When an In atom (bonded to 6 O at 2.11 to 2.34 Å) in amorphous In-Ga-Zn-O (In:Ga:Zn = 2:2:1) (pristine, quenched model 7) is calculated with HSE06 on r2SCAN geometries (remark: such values missed their lab check, which had only other elements; a learned potential made the glass), the QCC C_Q for In-115 is 154 MHz.
When the reaction O-H* + MoOF4 → O-MoF4(OH)* on methylated amorphous SiO2 with 2.8 Si-CH3/nm² and 1.4 OH/nm² (model of SiOCH) (supercell area 1.45 nm², p_gas = 10 Pa) is calculated with transition-state theory on optB88-vdW//r2SCAN+rVV10 (remark: r2SCAN+rVV10 missed its lab check on sticking probabilities; a higher saddle may lie on the way; an unconfirmed saddle; one patch of a glass that a learned potential made; the product can fall back, so it assumes a further step that takes 1 s; the slab may have a lower form; with estimated vibrations), the log10(net TOF / s⁻¹) at 150 °C, without competing reactions is -9.0, the log10(net TOF / s⁻¹) at 250 °C, without competing reactions is -9.9, the log10(net TOF / s⁻¹) at 350 °C, without competing reactions is -10.5 and the log10(net TOF / s⁻¹) at 450 °C, without competing reactions is -11.0.
We ran r2SCAN ΔSCF on r2SCAN+rVV10 geometries on a Cl atom (in Cl2Ti; bonded to Ti, and to 3 Mo of the surface) of the adsorbed product of the step TiCl3* → TiCl2* + Cl* (earlier: TiCl4 dissociates at its bond to Cl) on bare Mo(110) slab (surface coverage 0.89 nm⁻²) (remark: not checked against measurements; the product may have lower forms) and found that its Cl 2p3/2 CLS vs. Ti-bonded Cl in gas-phase TiCl4 (WF of the adsorbate-free surface added) is -1.51 eV, its initial-state term of ΔEB(Cl 2p3/2) relative to Cl attached to Ti in TiCl4 gas, after adding the work function Φ of the adsorbate-free surface is 1.12 eV and its final-state contribution to the Cl 2p3/2 core-level shift relative to Cl bonded to Ti in gas-phase TiCl4, with the work function of the adsorbate-free surface added is -2.63 eV.
When a Ga atom (bonded to 6 O; 3.44 Å from the defect) at an O vacancy (charge +2; the missing O was bonded to 2 In and 2 Ga; nearest metals Ga at 2.2 Å, In at 2.6 Å, In at 2.7 Å, Ga at 2.7 Å and Ga at 3.4 Å) in a-InGaO (In:Ga = 2:1) is calculated with LAK on r2SCAN geometries (remark: such values missed their lab check; a learned potential made the glass), the ⁷¹Ga quadrupolar coupling constant C_Q is 18.8 MHz.
We ran DFT (r2SCAN) on the Σ9 (114)[1-10] symmetric tilt boundary in fcc Ir (remark: not checked against measurements; a lower structure may exist; the work of separation may be too high; may not be converged) and found that its separation energy is 4.85 J m-2.
We ran r2SCAN on r2SCAN+rVV10 geometries on Nb dopant on the Zr site at the 180° (010) domain wall in orthorhombic Pca2_1 ZrO2 (locally Pbca wall with tetragonal-mode reversal but no polar-layer shift, moving with O going through the metal plane, one q = +1 defect per 54 Å² of wall, located at (0, 0, 0) in the non-polar parent cell) (remark: not checked against measurements; uncorrected for its images' field, which can attract the wall) and found that its barrier to the wall stepping through the defect in the more favorable direction is 0.718 eV, its Eb (wall step through the defect, harder direction) is 0.724 eV, its overall migration barrier of the domain wall past the defect in the easier direction is 0.803 eV and its overall energy barrier for the domain wall to pass the defect, harder direction is 0.804 eV.
We ran LAK on r2SCAN geometries on an O atom (bonded to 1 In, 1 Ga and 2 Zn; to 1 In, 1 Ga and 1 Zn without the defect; 3.78 Å from the defect) at an O vacancy (charge +2; the missing O was bonded to 1 Ga and 2 Zn; nearest metals Zn at 1.9 Å, Ga at 2.1 Å, Zn at 2.6 Å, Zn at 2.8 Å and Zn at 3.3 Å) in InGaZnO4 with an amorphous structure (remark: such values missed their lab check; a learned potential made the glass) and found that its ¹⁷O C_Q is 3.62 MHz.
We ran DFT (r2SCAN) on a defect pair of an interstitial nitrogen atom and titanium at the hafnium position in m-hafnium oxide (charge -1, at a 3-fold site of O, C1 symmetry, atom: the defect's N, with 1 O, 1 Ti and 2 Hf as neighbours) (remark: the structure may be metastable in r2SCAN) and found that its highest single-atom vibrational wavenumber with all other atoms frozen is 766 cm⁻¹, its Einstein wavenumber along the intermediate principal axis (all other atoms fixed) is 560 cm⁻¹ and its Einstein wavenumber along the softest principal axis (all other atoms fixed) is 438 cm⁻¹.
We ran r2SCAN + Boltzmann transport with a constant relaxation time on NiGe2 (nickel digermanide) [Cmce] (r²SCAN geometry, cell setting with c < b < a) (remark: this method missed its lab check on Hall coefficients for a constant mean free path) and found that its initial slope dρ_H/dB of the ordinary Hall resistivity for B ∥ a at 295 K (negative if electron-like) is 3.60 ×10⁻¹⁰ m³/C, its 295 K ordinary Hall coeff. (low field, B along b, − for electrons, + for holes) is -0.962 ×10⁻¹⁰ m³/C, its ordinary weak-field Hall coefficient at 295 K with the field along the c axis (negative for electron-like carriers) is -1.58 ×10⁻¹⁰ m³/C and its direction-averaged initial slope dρ_H/dB of the ordinary Hall resistivity at 295 K (negative if electron-like) is 0.355 ×10⁻¹⁰ m³/C.
We ran CCSD(T)//ωB97X-D3(BJ) on the reaction ZnCl2(g) → ZnCl(g) + Cl(g) (remark: not checked against measurements) and found that its dissociation energy at 0 K is 4.48 eV.
We ran DFT (r2SCAN) on Ga-doped wurtzite Al0.67Sc0.33N with Ga on 16.7% of cation sites (film orientation (0001), +1% biaxial strain, single quasi-random Al24Sc16Ga8N48 supercell, mono-domain) (remark: not checked against measurements) and found that its elastic stiffness coefficient c11 (Voigt notation) is 296 GPa, its elastic stiffness coefficient c12 (Voigt notation) is 139 GPa, its elastic stiffness coefficient c13 (Voigt notation) is 126 GPa, its elastic stiffness coefficient c33 (Voigt notation) is 197 GPa and its elastic stiffness coefficient c44 (Voigt notation) is 102 GPa.
When the reaction GeH3Cl(g) → GeH3* + Cl* (dissociative adsorption) at the two atoms of one dimer (bare Si and bare Si) on otherwise H-covered Si(001)-2×1 (2.36 nm² cell) is calculated with r2SCAN+rVV10 (remark: its k-points omit Γ, so the gap may be too wide), the highest occupied level of the slab relative to the vacuum level before the reaction is -5.15 eV and the E_LUMO of the slab vs. vacuum (before the step) is -3.98 eV.
We ran optB88-vdW//rev-vdW-DF2 on the reaction C2H2* → 2 CH* on Si-terminated tetragonal WSi2(112) (remark: the same calculation in rev-vdW-DF2 missed its lab check; the surface itself rearranges) and found that its reaction barrier measured from the adsorbed reactant is 0.95 eV and its TS energy vs. gas-phase reactant is -1.22 eV.
We ran ωB97M-V/SMD//B3LYP-D4 with no outer waters on the aqueous [MoO(H2O)5]²⁺ ion (distorted octahedral coordination, spin singlet) and found that its Mo charge in Knizia's intrinsic atomic orbital scheme is 1.48 e, its ⟨q_IAO⟩ of the H₂O ligands is 0.21 e, its partial charge of the oxo oxygen in the intrinsic atomic orbital basis is -0.52 e and its highest IAO charge on any H atom is 0.449 e.
When the reaction SiCl3* → SiCl2* + Cl* on C49-TiSi2(021) is calculated with non-spin-polarized r2SCAN+rVV10//rev-vdW-DF2 (remark: the same calculation in rev-vdW-DF2 missed its lab check; these minima needn't be the lowest), the ΔE‡_fwd relative to the local minimum adjoining the TS on the reactant side is 0.036 eV and the reverse barrier from the local minimum just after the transition state is 0.311 eV.
When an interstitial rhodium atom in 4H-silicon carbide (lowest-energy configuration for each charge state) is calculated with DFT (r2SCAN) (remark: not checked against measurements), the P_min (q = 0), lowest principal value of the elastic dipole tensor Pij (P > 0 for expansion) is 20.7 eV, the intermediate eigenvalue of the elastic dipole tensor in charge state 0 (positive for lattice expansion) is 24.8 eV and the maximum eigenvalue of the elastic dipole tensor Pij for q = 0 (positive = expansive) is 32.9 eV.
We ran r2SCAN ΔSCF on an In atom (neighbours O at 2.00, 2.02, 2.13, 2.22, 2.55 and 2.57 Å; nearest metal Ga at 3.17 Å) in a-InGaO (In:Ga = 1:5) (pristine, quenched model 2) (remark: not checked against measurements; a learned potential made the glass) and found that its In 3d core-level binding energy shift relative to the In average in the defect-free film is 0.07 eV.
When aluminum at the tin position in rutile tin dioxide (charge state -1, free-carrier scattering neglected, defect concentration 1 × 10²⁰ cm⁻³, directionally averaged) is calculated with HSE06 (partly with r2SCAN force constants) + T-matrix and Boltzmann transport (remark: the same calculation in r2SCAN missed its lab check on dopants that give free carriers; the defect's scattering is probably a little low), the phonon thermal conductivity kph at room temperature for a Casimir length of 20 nm is 10.8 W/mK, the phonon thermal conductivity kph at room temperature for a Casimir length of 100 nm is 19.7 W/mK and the phonon thermal conductivity kph at room temperature for a Casimir length of 1000 nm is 30.9 W/mK.
When gaseous ZnMe(CH2SiMe3) (name: methyl(trimethylsilylmethyl)zinc) is calculated with ωB97X-D3(BJ), the Zn Hirshfeld charge is 0.48 e, the Hirshfeld charge on the CH₃ ligand is -0.24 e and the Hirshfeld charge on the trimethylsilylmethyl ligand is -0.25 e.
When gaseous GeI3 (name: triiodogermyl radical) is calculated with CCSD(T)//ωB97X-D3(BJ) (remark: not checked against measurements), the ionization energy without geometry relaxation is 8.15 eV, the adiabatic ionization energy (AIE) is 7.55 eV and the adiabatic EA is 3.77 eV.
When the gas-phase reaction RhF → Rh + F is calculated with ωB97M(2)//PBE0-D3(BJ) (remark: not checked against measurements; spin-orbit coupling is treated only roughly; a ground state's spin is unsure; the program warned about an electronic state), the ΔH_diss(298 K) of the bond is 416.5 kJ/mol.
We ran RPBE//r2SCAN+rVV10 on the reaction SiMe3Cl → SiMe3* + Cl* (SiMe3Cl = chlorotrimethylsilane) on pristine (100) surface of TiN (cell footprint 1.16 nm²) (remark: r2SCAN+rVV10 missed its lab check on barriers; its electronic state is in doubt) and found that its activation barrier from the adsorbed state is 1.03 eV and its apparent barrier (transition state vs. separated reactants) is 1.40 eV.
We ran r2SCAN+rVV10//rev-vdW-DF2 on the surface step Al(C2H5)3F* + RuF4* → Al(C2H5)2F* + Ru(C2H5)F4* on the aluminum-terminated (100) face of RuAl (remark: the same calculation in rev-vdW-DF2 missed its lab check; the barrier may be too low, as DFT didn't follow the whole path) and found that its Ea relative to separately adsorbed reactants is 1.15 eV.
When H2O2-induced Ge–Ge bond oxidation in a GeF3-GeH3 cluster modeling elemental Ge under aqueous conditions (microsolvated by 3 additional H2O, c(etchant) = 1 mol/L, oxidation in multiple steps) is calculated with r2SCAN-D4/SMD//B3LYP-D4 (remark: this method missed its lab check), the Gibbs free energy of the reactant complex relative to the separated reactants at 25 °C is 18.7 kJ/mol, the relative Gibbs free energy of transition state 1 at 25 °C (Ge–O bond making, Ge–Ge bond breaking and H transfer, separated reactants = 0) is 38.8 kJ/mol, the Gibbs energy of the first intermediate relative to the separated reactants (with the bond broken and nothing in its place, 25 °C) is 17.1 kJ/mol, the Gibbs free energy of the second intermediate (bond cleaved, nothing in its place) relative to the separated reactants at 25 °C is 23.7 kJ/mol, the Gibbs energy of the third intermediate relative to the separated reactants (with the bond broken and nothing in its place, 25 °C) is 14.7 kJ/mol and the Gibbs energy of the fourth transition state relative to the separated reactants (Ge-O forms, O-O breaks and H transfer, 25 °C) is 47.3 kJ/mol.